First-principles data

Within r2SCAN+rVV10, orthorhombic Nb<sub>3</sub>WSe<sub>2</sub>S<sub>6</sub> in Imm2 is found to have an average Bader volume per Nb atom of 12.8 Å³, an average Bader volume per W atom of 13.7 Å³, an average Bader volume per Se atom of 24.9 Å³ and an average Bader volume per S atom of 22.7 Å³. cubic LaPdAg<sub>4</sub> in F-43m was studied in DFT-r2SCAN, where its average Bader volume per La atom equals 21.2 Å³, its average Bader volume per Pd atom equals 23.2 Å³ and its average Bader volume per Ag atom equals 18.6 Å³. hexagonal NaPt<sub>2</sub>Se<sub>3</sub> in P6<sub>3</sub>mc was studied in DFT-r2SCAN, where its average Bader volume per Na atom equals 10.5 Å³, its average Bader volume per Pt atom equals 22.6 Å³ and its average Bader volume per Se atom equals 27.3 Å³. tetragonal Y<sub>5</sub>Ag<sub>2</sub>Bi in I4/mcm was studied in DFT-r2SCAN, where its average Bader volume per Y atom equals 20.1 Å³, its average Bader volume per Ag atom equals 35.1 Å³ and its average Bader volume per Bi atom equals 45.7 Å³. Within r2SCAN+rVV10, monoclinic Th<sub>6</sub>PSe<sub>3</sub>S<sub>2</sub> in C2/m is found to have an average Bader volume per Th atom of 23.4 Å³, an average Bader volume per P atom of 26.2 Å³, an average Bader volume per Se atom of 28.1 Å³ and an average Bader volume per S atom of 23.9 Å³. AgAuZn14 in Amm2 was studied in DFT-r2SCAN, where its average Bader volume per Ag atom equals 16.9 Å³, its average Bader volume per Au atom equals 20.2 Å³ and its average Bader volume per Zn atom equals 14.0 Å³. triclinic C<sub>9</sub>H<sub>12</sub>N<sub>2</sub>O<sub>3</sub> in P-1 was studied in r2SCAN+rVV10, where its average Bader volume per C atom equals 8.6 Å³, its average Bader volume per H atom equals 5.6 Å³, its average Bader volume per O atom equals 16.9 Å³ and its average Bader volume per N atom equals 12.2 Å³. Within r2SCAN+U, Rb3UF8 in I4/mmm is found to have an average Bader volume per Rb atom of 25.4 Å³, an average Bader volume per U atom of 14.5 Å³ and an average Bader volume per F atom of 15.8 Å³. hexagonal Zr<sub>2</sub>Co<sub>12</sub>B<sub>7</sub> in P-6 was studied in DFT-r2SCAN, where its average Bader volume per Zr atom equals 11.6 Å³, its average Bader volume per Co atom equals 9.9 Å³ and its average Bader volume per B atom equals 8.0 Å³. Within r2SCAN+rVV10, monoclinic La<sub>2</sub>(C<sub>4</sub>O<sub>4</sub>)(SO<sub>4</sub>)<sub>2</sub>·4H<sub>2</sub>O in P2<sub>1</sub>/c is found to have an average Bader volume per La atom of 17.5 Å³, an average Bader volume per H atom of 2.0 Å³, an average Bader volume per C atom of 7.2 Å³, an average Bader volume per S atom of 3.4 Å³ and an average Bader volume per O atom of 15.7 Å³. monoclinic Y<sub>6</sub>NiTe<sub>5</sub> in C2/m was studied in r2SCAN+rVV10, where its average Bader volume per Y atom equals 17.2 Å³, its average Bader volume per Ni atom equals 33.3 Å³ and its average Bader volume per Te atom equals 41.2 Å³. Within DFT-r2SCAN, ZrCr2 in Cmcm is found to have an average Bader volume per Zr atom of 16.2 Å³ and an average Bader volume per Cr atom of 16.9 Å³.